Computed values

amorphous Si$_{0.41}$Hf$_{0.4}$Zr$_{0.19}$O$_{0.878}$N$_{0.748}$ by r2SCAN+rVV10 (remark: a learned potential made the glass) → mass per unit volume 6.386 g/cm^3, tensile modulus 144 GPa, average number of nearest neighbors per cation 5.13, average bond length 2.004 angstrom, formation energy per atom -2.44 eV atom⁻¹
amorphous Ni$_{83}$Zr$_8$Si$_9$ by DFT-r2SCAN (remark: a learned potential made the glass) → mass per unit volume 8.445 g/cm^3, average atomic coordination 12.1, average bond length 2.522 angstrom, formation energy per atom -0.173 eV atom⁻¹
amorphous 53.1SiO$_2$·27.1ZrO$_2$·13Al$_2$O$_3$·6.8TiO$_2$ by r2SCAN with HSE06's shift (remark: a learned potential made the glass) → calculated optical band gap E$_g$ from the Tauc plot 4.92 eV, n at 633 nm 1.725
amorphous 69.3ZrO$_2$·30.7Al$_2$O$_3$ by r2SCAN+rVV10 (remark: a learned potential made the glass) → mass per unit volume 4.610 g/cm^3, tensile modulus 151 GPa, average number of nearest neighbors per cation 5.70, average bond length 2.014 angstrom, formation energy per atom -3.47 eV atom⁻¹
amorphous Si$_{0.94}$Zr$_{0.06}$O$_{0.332}$N$_{1.112}$ by r2SCAN+rVV10 (remark: a learned potential made the glass) → mass per unit volume 3.161 g/cm^3, tensile modulus 211 GPa, average number of nearest neighbors per cation 4.10, average bond length 1.761 angstrom, formation energy per atom -1.47 eV atom⁻¹
amorphous Hf70Mg30 oxide by r2SCAN with HSE06's shift (remark: a learned potential made the glass) → calculated optical band gap E$_g$ from the Tauc plot 5.54 eV, n at 633 nm 2.000
amorphous Ag$_{19}$Ge$_{30}$Te$_{51}$ by r2SCAN+rVV10 (remark: a learned potential made the glass) → mass per unit volume 6.195 g/cm^3, tensile modulus 32.6 GPa, average atomic coordination 3.77, average bond length 2.775 angstrom, formation energy per atom 0.0270 eV atom⁻¹
amorphous Ge$_{34}$Te$_{25}$Se$_{41}$ by r2SCAN with HSE06's shift (remark: a learned potential made the glass; this method failed a lab check: Tauc gap, between like materials) → calculated optical band gap E$_g$ from the Tauc plot 0.872 eV
amorphous Si84Ge16 oxide by r2SCAN+rVV10 (remark: a learned potential made the glass) → mass per unit volume 2.549 g/cm^3, tensile modulus 63.6 GPa, average number of nearest neighbors per cation 4.02, average bond length 1.643 angstrom, formation energy per atom -2.76 eV atom⁻¹
amorphous Ge$_{13}$Sb$_{53}$Se$_{34}$ by r2SCAN with HSE06's shift (remark: a learned potential made the glass) → n at 1550 nm 4.976
amorphous 74.2HfO$_2$·25.8Ta$_2$O$_5$ by r2SCAN+rVV10 (remark: a learned potential made the glass) → mass per unit volume 8.658 g/cm^3, tensile modulus 127 GPa, average number of nearest neighbors per cation 6.12, average bond length 2.056 angstrom, formation energy per atom -3.42 eV atom⁻¹
amorphous 44.4In$_2$O$_3$·16.9Ga$_2$O$_3$·22.6SnO$_2$·16.1WO$_3$ by r2SCAN with HSE06's shift (remark: a learned potential made the glass) → calculated optical band gap E$_g$ from the Tauc plot 2.98 eV, n at 633 nm 2.072
amorphous Hf$_{0.64}$Sc$_{0.28}$Zr$_{0.08}$O$_{1.307}$N$_{0.369}$ by r2SCAN+rVV10 (remark: a learned potential made the glass) → mass per unit volume 7.963 g/cm^3, tensile modulus 150 GPa, average number of nearest neighbors per cation 5.96, average bond length 2.118 angstrom, formation energy per atom -3.27 eV atom⁻¹
amorphous (In$_2$O$_3$)$_{0.316}$(SnO$_2$)$_{0.342}$(ZnO)$_{0.342}$ by DFT-r2SCAN (remark: a learned potential made the glass) → static k value 15.6
amorphous Al$_{0.56}$Si$_{0.44}$O$_{1.008}$N$_{0.474}$ by a learned potential → density (d) 2.831 g/cm^3, number density 84.24 atoms/nm³, coordination number averaged over all cations 4.175
amorphous Zr$_{0.64}$Hf$_{0.16}$Al$_{0.12}$Si$_{0.08}$O$_{1.637}$N$_{0.202}$ by r2SCAN+rVV10 (remark: a learned potential made the glass) → mass per unit volume 5.875 g/cm^3, tensile modulus 139 GPa, average number of nearest neighbors per cation 6.04, average bond length 2.085 angstrom, formation energy per atom -3.32 eV atom⁻¹
amorphous Ge$_{34}$Te$_{35}$Se$_{31}$ by r2SCAN+rVV10 (remark: a learned potential made the glass) → mass per unit volume 4.908 g/cm^3, tensile modulus 20.4 GPa, average atomic coordination 2.70, average bond length 2.531 angstrom, formation energy per atom -0.0626 eV atom⁻¹
amorphous Ti37Zr30Hf27Ta6 oxide by r2SCAN with HSE06's shift (remark: a learned potential made the glass) → calculated optical band gap E$_g$ from the Tauc plot 4.29 eV, n at 633 nm 2.249
amorphous 54HfO$_2$·40.2SiO$_2$·5.8Al$_2$O$_3$ by r2SCAN with HSE06's shift (remark: a learned potential made the glass) → calculated optical band gap E$_g$ from the Tauc plot 6.01 eV, n at 633 nm 1.823
amorphous 41Nb$_2$O$_5$·39La$_2$O$_3$·20Al$_2$O$_3$ by DFT-r2SCAN (remark: a learned potential made the glass) → static k value 19.1
amorphous Ge$_{30}$Si$_{10}$As$_{11}$Se$_{49}$ by r2SCAN+D3 (remark: a learned potential made the glass) → calculated electronic band gap ignoring tail states 1.53 eV
amorphous In$_{12}$Si$_{20}$Te$_{68}$ by r2SCAN+rVV10 (remark: a learned potential made the glass) → mass per unit volume 4.956 g/cm^3, tensile modulus 18.9 GPa, average atomic coordination 2.83, average bond length 2.674 angstrom, formation energy per atom -0.0754 eV atom⁻¹
amorphous 73.9SiO$_2$·8.7Al$_2$O$_3$·17.4ZrO$_2$ by r2SCAN with HSE06's shift (remark: a learned potential made the glass) → calculated optical band gap E$_g$ from the Tauc plot 5.99 eV, n at 633 nm 1.570
amorphous 38.5In$_2$O$_3$·35.4ZnO·15.4Ga$_2$O$_3$·10.8GeO$_2$ by DFT-r2SCAN (remark: a learned potential made the glass) → static k value 13.9
amorphous 83.3SiO$_2$·11.1La$_2$O$_3$·5.6TiO$_2$ by DFT-HSE06 (remark: a learned potential made the glass) → calculated bandgap with tail states 5.18 eV
amorphous (ZrO$_2$)$_{0.79}$(ZnO)$_{0.133}$(Nb$_2$O$_5$)$_{0.026}$(TeO$_2$)$_{0.051}$ by r2SCAN+rVV10 (remark: a learned potential made the glass) → mass per unit volume 5.431 g/cm^3, tensile modulus 115 GPa, average number of nearest neighbors per cation 6.04, average bond length 2.105 angstrom, formation energy per atom -3.27 eV atom⁻¹
amorphous 46.2Al$_2$O$_3$·21.8Y$_2$O$_3$·31.9SrO by DFT-r2SCAN (remark: a learned potential made the glass) → static k value 11.7
amorphous Ga11Se84Te5 by r2SCAN+rVV10 (remark: a learned potential made the glass) → mass per unit volume 4.404 g/cm^3, tensile modulus 14.7 GPa, average atomic coordination 2.31, average bond length 2.404 angstrom, formation energy per atom -0.0833 eV atom⁻¹
amorphous Si$_{0.83}$Al$_{0.17}$O$_{0.23}$N$_{1.123}$ by r2SCAN with HSE06's shift (remark: a learned potential made the glass) → calculated optical band gap E$_g$ from the Tauc plot 4.62 eV, n at 633 nm 1.966
amorphous 23.5Al$_2$O$_3$·43.2HfO$_2$·33.3ZrO$_2$ by r2SCAN+rVV10 (remark: a learned potential made the glass) → mass per unit volume 6.362 g/cm^3, tensile modulus 151 GPa, average number of nearest neighbors per cation 5.85, average bond length 2.027 angstrom, formation energy per atom -3.53 eV atom⁻¹
amorphous Fe$_{58}$Co$_{30}$Hf$_6$B$_6$ by DFT-r2SCAN (remark: a learned potential made the glass) → mass per unit volume 8.594 g/cm^3, average atomic coordination 12.4, average bond length 2.565 angstrom, formation energy per atom 0.0349 eV atom⁻¹
amorphous In48Al28Mg12Sn12 oxide by DFT-r2SCAN (remark: a learned potential made the glass) → static k value 12.9